Simulation summary

formula & space group & system & measured & method & result \\
\hline
CuScBiCrO$_{6}$ & #8 & - & - & DFT-HSE06 & maximum local spin moment 1.858 μB \\
TaTiMo2 & Cmmm & - & - & DFT-HSE06 & calculated band gap E$_{g}$ 0.00 eV \\
In3AlP3Sb & Pmm2 & +2% biaxial strain in the (100) plane & - & r2SCAN50 & calculated direct band gap 3.146 eV; strain energy 9.612 meV atom⁻¹; average in-plane stress (tensile positive) 2.953 GPa \\
1T-hafnium diselenide & - & uniaxial [1-100] strain of -0.8% & HfSe2 (P-3m1): band gap = 1.13 eV (n-type) & rVV10 & calculated band gap E$_{g}$ 0.40 eV \\